{"compound": "Sc2PbZrO6", "space_group": "R3", "system": "neutral Sc vacancy (site 2 of 2), 70-atom cell", "method": "HSE06", "calculated largest gap near EF [eV]": 2.051, "calculated highest occupied to lowest unoccupied eigenvalue gap [eV]": 1.266, "total magnetization of the cell [Bohr magnetons]": 1, "largest local magnetic moment (spin contribution) [Bohr magnetons]": 0.210}
{"compound": "Y3Sc3In2N8", "space_group": "#10", "system": "phosphorus-for-nitrogen substitution (next to 1 In, 2 Sc and 3 Y), 1 in 16", "method": "LDA", "calculated largest gap near EF [eV]": 0.324, "calculated highest occupied to lowest unoccupied eigenvalue gap [eV]": 0.324}
{"compound": "LiH2N", "system": "nickel-for-lithium substitution in a sheet, 8.33% Ni", "method": "HSE06", "calculated largest gap near EF [eV]": 3.433, "calculated highest occupied to lowest unoccupied eigenvalue gap [eV]": 3.433, "total magnetization of the cell [Bohr magnetons]": 1, "largest local magnetic moment (spin contribution) [Bohr magnetons]": 0.980}
{"compound": "sinoite (disilicon dinitride oxide)", "system": "antimony-for-oxygen substitution, 25% Sb", "method": "r²SCAN", "calculated largest gap near EF [eV]": 2.398, "calculated highest occupied to lowest unoccupied eigenvalue gap [eV]": 0.735}
{"compound": "stannite Cu2HgSnSe4", "space_group": "I-42m", "system": "V substituting for Sn, 1 in 5", "method": "HISS", "calculated largest gap near EF [eV]": 0.758, "calculated highest occupied to lowest unoccupied eigenvalue gap [eV]": 0.758, "total magnetization of the cell [Bohr magnetons]": 1, "largest local magnetic moment (spin contribution) [Bohr magnetons]": 1.551, "experiment": "undoped Cu2HgSnSe4 (tetragonal, I-42m): band gap = 0.17 eV"}
{"compound": "Cd8S4SeTe3", "space_group": "#1", "method": "HSE06", "calculated largest gap near EF [eV]": 1.008, "calculated highest occupied to lowest unoccupied eigenvalue gap [eV]": 1.008}
{"compound": "Ba2LaCu5S6", "space_group": "C2/m", "method": "HSE06", "calculated largest gap near EF [eV]": 1.690, "calculated highest occupied to lowest unoccupied eigenvalue gap [eV]": 1.690}
{"compound": "vysotskite (PdS)", "space_group": "P42/m", "system": "Li substituting for Pd (site 3 of 3), 1 in 16", "method": "HSE06", "calculated largest gap near EF [eV]": 0.873, "experiment": "undoped PdS (P42/m): band gap = 1.6 eV"}